First-principles data

With r2SCAN shifted to the HSE06 gap, we obtain for Ca3Pa2MgP6 (space group C2/m) a calculated blueshift of the absorption onset from the bandgap of 0.20 eV, a direct optical absorption onset E_onset at 10 μm⁻¹ of 1.86 eV, an α_dir(589 nm) of 38 per μm and a photovoltaic efficiency limit of a 0.5 μm film from direct optical transitions of 25.6 %.
With r2SCAN+rVV10 shifted to the HSE06 gap, we obtain for Zr3Sn2S8 (zirconium tin sulfide) (space group C2/m) a calculated blueshift of the absorption onset from the bandgap of 0.37 eV, a direct optical absorption onset E_onset at 10 μm⁻¹ of 1.79 eV, an α_dir(589 nm) of 28 per μm and a photovoltaic efficiency limit of a 0.5 μm film from direct optical transitions of 22.0 %.